First-principles data

At the r2SCAN+rVV10 level, trigonal ordered Mg0.5Zn0.5Se in #156 shows a percent change of axes for 1 percent of volume (a) of 0.35 and a percent change of axes for 1 percent of volume (c) of 0.30. According to DFT-r2SCAN, tetragonal ordered MgSn0.5Ge0.5P2 in #82 has a percent change of axes for 1 percent of volume (a) of 0.32 and a percent change of axes for 1 percent of volume (c) of 0.37. According to DFT-r2SCAN, tetragonal PtS has a percent change of axes for 1 percent of volume (a) of 0.47 and a percent change of axes for 1 percent of volume (c) of 0.05. At the DFT-r2SCAN level, Mo3S4 in P-1 shows a percent change of axes for 1 percent of volume (a) of 0.32, a percent change of axes for 1 percent of volume (b) of 0.41 and a percent change of axes for 1 percent of volume (c) of 0.32. According to DFT-r2SCAN, orthorhombic BaTa6O16 in #38 has a percent change of axes for 1 percent of volume (a) of 0.24, a percent change of axes for 1 percent of volume (b) of 0.42 and a percent change of axes for 1 percent of volume (c) of 0.34. According to DFT-r2SCAN, monoclinic CuAlSeS in #9 has a percent change of axes for 1 percent of volume (a) of 0.36, a percent change of axes for 1 percent of volume (b) of 0.35 and a percent change of axes for 1 percent of volume (c) of 0.32. At the r2SCAN+rVV10 level, Sb2TeS2 in R3m shows a percent change of axes for 1 percent of volume (a) of 0.15 and a percent change of axes for 1 percent of volume (c) of 0.70. At the DFT-r2SCAN level, rhombohedral SrZr4(AsO4)6 in #148 shows a percent change of axes for 1 percent of volume (a) of 0.49 and a percent change of axes for 1 percent of volume (c) of 0.02.